DFT results

- Ti6InBi [Pm-3]: PET-OMAD-S (machine-learned potential) longitudinal sound velocity vl (polycrystalline) 4.493 km/s, transverse sound velocity vt of the polycrystalline aggregate 1.997 km/s, Debye temperature from elastic wave velocities 257.7 K
- Zr5Co4Cu [P4/mmm]: rev-vdW-DF2 (remark: doubtful: it includes the strain energy of another functional's geometry) formation energy from the elements -0.29 eV/atom
- Ca2AuSb [I4/mmm]: r2SCAN highest Γ-point phonon frequency of the simulation cell 229.8 cm-1
- Ta5Mo [C2/m], in the V5Mo lattice: PBEsol frequency of the lowest Γ-point optical mode (negative values denote imaginary frequencies) 143.4 cm-1
- Mo3C2 [C2/m]: SCAN D(E) averaged from about 0.2 eV below to about 0.2 eV above EF 0.522 states/eV per atom
- PdSnIn2 [Cmmm]: HSE06 formation energy from the elements -0.19 eV/atom
- GaAl6P4As3 [R3m]: SCAN (remark: doubtful: it includes the strain energy of another functional's geometry) formation energy from the elements -0.64 eV/atom
- RbCdClBr2 [P2_1/m], (001) in-plane biaxial strain of +0.75%: HSE06 computed smallest direct gap 4.302 eV
- Sc3FeO [Pm-3m], -1.5% biaxial strain in the (111) plane: PBEsol+DMFT maximum PM-phase persistent d-shell moment 1.748 μB, largest instantaneous d-electron local moment 2.350 μB, quasiparticle mass enhancement 1/Z 3.122
- ordered Mg0.5Zn0.5GeAs2 [I-4]: evGW0@r2SCAN computed band gap Eg 1.36 eV
- ordered In0.5Ga0.5VO4 [C2/m]: PBEsol formation energy from the elements -2.14 eV/atom
- CoMn8 [I4/mmm]: PBEsol (remark: not the ground state; doubtful) crystal density 8.939 g cm⁻³, average nearest-neighbor distance 2.422 Å, a-axis lattice constant 7.327 Å, lattice parameter c 3.449 Å, mean Mn-site bond distance (CN = 12) 2.443 Å
- HfVI6 [C2/m], (0001) in-plane biaxial strain of +0.75%: rVV10 net spin moment 0.00 Bohr magnetons per atom
- MgGa2Se4 [I-4]: r2SCAN (remark: without LO-TO splitting) maximum zone-center phonon frequency (no LO-TO splitting) 284 cm-1
- Hf2Ta3VC4 [C2]: MS-B86bl D(E) averaged from about 0.4 eV below to about 0.4 eV above EF 0.327 states/eV per atom, formation energy referenced to the Immm phases of HfV2C2 and HfTa2C2 17.09 meV per atom
- NaGeP [R3m]: PBEsol elastic stiffness coefficient c13 15.99 GPa, elastic stiffness coefficient c33 66.61 GPa, elastic stiffness coefficient c44 16.07 GPa, VRH Poisson's ratio 0.234, longitudinal sound velocity vl (polycrystalline) 4.945 km/s, transverse sound velocity vt of the polycrystalline aggregate 2.913 km/s